First-principles data

According to r2SCAN, WSi in P213, no. 198 has an average QTAIM atomic volume of W of 15.3 Å³ and an average QTAIM atomic volume of Si of 13.4 Å³.
According to r2SCAN, Ag2P2O7 in C2/c, no. 15 has an average QTAIM atomic volume of Ag of 17.6 Å³, an average QTAIM atomic volume of P of 2.9 Å³ and an average QTAIM atomic volume of O of 15.3 Å³.
At the r²SCAN+rVV10 level, BiICl4 in C2/c, no. 15 shows an average QTAIM atomic volume of Bi of 20.1 Å³, an average QTAIM atomic volume of I of 40.7 Å³ and an average QTAIM atomic volume of Cl of 30.5 Å³.
At the r²SCAN+rVV10 level, Ta2S in P4/nmm, no. 129 shows an average QTAIM atomic volume of Ta of 15.9 Å³ and an average QTAIM atomic volume of S of 19.0 Å³.